Calculated properties

When CH3C(CH)C(CH2)CH3 on Ru/Si-terminated RuSi(110) (CsCl prototype) is calculated with optB88-vdW//rev-vdW-DF2 (remark: the same calculation in rev-vdW-DF2 missed its lab check), the formation energy w.r.t. CH4(g) + H2(g) is 4.96 eV.
When atomic B on Ir(211) is calculated with r²SCAN+rVV10//rev-vdW-DF2 (remark: the same calculation in rev-vdW-DF2 missed its lab check), the formation energy w.r.t. BH3(g) + H2(g) is -2.48 eV.